First-principles data

- OZn, silver–aluminum complex (Ag_Zn–Al_Zn), charge +1, spin 1/2, about C1 symmetry, nucleus: Zn with 4 O at 1.95 to 2.03 Å, 3.35 Å from the atom with the most spin: DD-PBE0 on HSE06 geometries (remark: the isotropic part lacks core polarization) isotropic ⁶⁷Zn hyperfine coupling a -7.96 MHz, axial ⁶⁷Zn hyperfine coupling b (A∥ = a + 2b) -0.99 MHz
- LiF(100), ligand transfer F* + Ga(NMe2)3 → NMe2* + GaF(NMe2)2, which hands NMe2 to a top Li atom (originally bonded to 5 F), 1.18 nm² cell: ωB97M-V//r2SCAN+rVV10 (remark: r2SCAN+rVV10 missed its lab check on barriers; a lower path may exist; no saddle was found; the product has a lower form) activation barrier (from the adsorbed state) 4.26 eV
- amorphous InGaZnO4 with 6.9 OH per nm², reaction O-H* + O-Ta(NtBu)(NEt2)2* → (O)2Ta(NtBu)(NEt2)* + HNEt2 (later ligand exchange; following O-H* + Ta(NtBu)(NEt2)3 → O-Ta(NtBu)(NEt2)2* + HNEt2; the grafted Ta is bonded to two O of the surface), 1.16 nm² cell: rev-vdW-DF2//r2SCAN+rVV10 (remark: r2SCAN+rVV10 missed its lab check on barriers; a higher saddle may lie on the way; a lower path may exist; one patch of a glass that a learned potential made) activation barrier 0.88 eV, reverse barrier (from the adsorbed products) 0.12 eV, overall barrier (largest rise from any state to a later one, desorption included) 1.14 eV
- diffusion of the Al self-interstitial along the coincidence interface of Al3Sc(111) with Ru(0001), heterointerface cell of 3:13 surface cells at 16.1°, Ru lattice strained to fit by 2.7% and 2.7%: RPBE (remark: the same calculation in r2SCAN missed its lab check; an idealized interface; may depend on the cell's width; metastable, as the host can rebuild around the defect) migration barrier (along [10-1]) 0.90 eV, migration barrier (along [-12-1]) 0.90 eV, migration barrier in the easiest direction minus the bulk's 0.85 eV, migration barrier in the easiest direction minus the bulk's, plus the segregation energy -0.64 eV
- O-modified Ir(111) (0.25 ML O in fcc threefold hollows, 2×2) with 3.9 F per nm² adsorbed, 1.02 nm² supercell: r2SCAN+rVV10 (remark: from a provisional projection) mean F-Ir ICOHP (added F bonded to 1 Ir) -3.84 eV, mean F-Ir bond order ICOBI (added F bonded to 1 Ir) 0.44
- In2O3 (Ia-3) with Br on 4.17% of the O sites (1.9×10²¹ cm⁻³), periodic array of neutral dopants, at the undoped r2SCAN lattice, no spin-orbit coupling: DFT-r2SCAN (remark: not checked against measurements) band velocity relative to the undoped band's (corrected for the array's band folding, at the Fermi surface) 0.99, spectral weight kept by the unfolded band (at the Fermi surface) 93 %, share of the band on Br (at the Fermi surface) 2.1 %, share of the band on the replaced atom before doping (at the Fermi surface) 1.9 %
- amorphous Ga2O3, O atom (neighbours Ga at 1.83 Å (which has 4 O), Ga at 1.88 Å (5 O), Ga at 2.03 Å (5 O)), defect-free, quenched sample 5: HSE06 ΔSCF on r2SCAN geometries (remark: not checked against measurements; a learned potential made the glass) core-level O 1s binding-energy shift (relative to its element's mean in the defect-free film) -0.23 eV
- elementary step O2* → 2O* on Ru(0001) in the presence of 9.8 CO* per nm², supercell area of 1.02 nm²: r2SCAN+rVV10//rev-vdW-DF2 (remark: not checked against measurements) reaction energy (each species adsorbed separately) -3.44 eV
- adsorbate-free hexagonal La2O3(0001), C atom (in C3H9Si; bonded to 3 H and Si; one of 3 alike) of reacted SiHMe3 (split into C3H9Si (on O) and H (on La)), coverage 0.83 × 10¹⁴ cm⁻²: PBEsol ΔSCF on r2SCAN+rVV10 geometries (remark: not checked against measurements; other products may be lower; a little less sure, as it converged slowly) core-level C 1s binding-energy shift (relative to C bonded to 3 H and Si in gaseous SiHMe3) -1.08 eV
- α-cristobalite SiO2(101) with 4.9 Q³ silanols/nm², C atom (in a molecule with no bond to the surface; bonded to H, 2 C and Ir; C-C 1.43 to 1.52 Å, C-Ir 2.12 Å; one of 4 alike) of intact adsorbed (1,5-cyclooctadiene)(ethylcyclopentadienyl)iridium, coverage 0.61 × 10¹⁴ cm⁻²: r2SCAN ΔSCF on r2SCAN+rVV10 geometries (remark: not checked against measurements) core-level C 1s binding-energy shift (relative to C bonded to H, 2 C and Ir in gaseous Ir(EtCp)(cod), a mean over 4 such atoms) 0.15 eV, initial-state part of the C 1s shift (relative to C bonded to H, 2 C and Ir in gaseous Ir(EtCp)(cod), a mean over 4 such atoms) 0.68 eV, final-state (screening) part of the C 1s shift (relative to C bonded to H, 2 C and Ir in gaseous Ir(EtCp)(cod), a mean over 4 such atoms) -0.53 eV
- C diffusion along the Σ11 (332)[1-10] symmetric tilt grain boundary in bcc Mo: DFT-r2SCAN (remark: this method missed its lab check) activation energy including any defect formation (along [1-10]) 2.16 eV, activation energy including any defect formation (along [11-3]) 1.19 eV, activation energy in the easiest direction minus the bulk's -0.13 eV, activation energy in the easiest direction minus the bulk's, plus the segregation energy -2.27 eV
- the reaction Ni(CH2CHCH2)(Cp)* → Ni(cyclo[CCHCHCHCH])(CH2CHCH2)* + H* on Ni/Si-terminated NiSi(111) precovered with 2.6 Si per nm², 1.16 nm² cell: harmonic transition-state theory on rev-vdW-DF2 (remark: this method missed its lab check on clean surfaces' barriers; may be too fast, as any rise to the separated fragments isn't counted) log10 of the forward rate constant in s⁻¹ (200 °C) -0.5, log10 of the forward rate constant in s⁻¹ (300 °C) 1.9, log10 of the forward rate constant in s⁻¹ (400 °C) 3.5, log10 of the reaction probability per collision from the gas (300 °C) -0.5